Simulation summary

Mn$_{6}$Fe$_{4}$Ge$_{5}$Si [P1] / r2SCAN / formation energy from the elements: -0.15 eV atom⁻¹
Sr$_{4}$LaAsSe$_{4}$ [I4/mmm] / r2SCAN+rVV10 / cell volume per atom: 30.1 Å^3/atom
HfPt$_{5}$Ge [P4/mmm] / r2SCAN / K$_{0}$: 225 GPa
FeNiPt$_{2}$ [P4/mmm], (111)-oriented surface / r2SCAN / WF: 5.15 eV
ordered Mg$_{0.8}$Cd$_{0.2}$O [I4/m], (001)-oriented surface / the study of adsorption in HSE06 (starting from r2SCAN's structures) / ΔE_H* (HSE06): 0.75 eV
TlSbO3 [P213] / r2SCAN / ρ: 8.39 g/cc / energy above the convex hull of competing phases: 56 meV/atom / cohesive energy: 3.94 eV atom⁻¹
CsAgZrS$_{3}$ [P2$_{1}$/m] / r2SCAN / formation energy from the elements: -1.40 eV atom⁻¹
GaO [R-3m] / DD-r2SCANH with spin-orbit coupling / calculated energy gap: 2.64 eV
Cd$_{2}$TaNbO$_{7}$ [Imma] / r2SCAN / ρ: 7.23 g/cc / energy above the convex hull of competing phases: 7 meV/atom / cohesive energy: 5.74 eV atom⁻¹
CuAu-ordered GaAlAs2 [P-4m2] / r2SCAN+rVV10 / shear modulus G: 46 GPa / Young's modulus: 115 GPa
BaNi2(AsO4)2 [R-3] / r2SCAN+U+rVV10 / ⟨γ⟩_Wulff: 0.92 J/m² / dominant facet family's share of the equilibrium crystal shape (ECS) area: 53 % / flatness of the crystal's equilibrium form: 1.22 / elongation of the Wulff shape: 1 / sphericity (Wulff construction): 0.91 / formation energy of a 5-nanometer particle: -1.741 eV atom⁻¹
Zr$_{2}$ON$_{2}$ [Ibca] / HSE06 / calculated direct gap E$_{g}$^dir: 2.90 eV / calculated E$_{g}$ (with SOC): 2.74 eV / ρ: 5.84 g/cc / energy above the convex hull of competing phases: 11 meV/atom